Computed values

pre-perovskite PbTiO3 (I4/m); PBE; computed E_g: 2.4 eV